{"formula": "In3GaSb4", "sg": "P-43m", "xc": "MACE-MPA-0+D3(BJ) (machine-learned potential)", "lowest optical phonon at the zone centre (negative if imaginary) [cm⁻¹]": 38.99}
{"formula": "Co2AgCu", "sg": "P-6m2", "xc": "PET-OMat-S (machine-learned potential)", "lowest optical phonon at the zone centre (negative if imaginary) [cm⁻¹]": 60.51}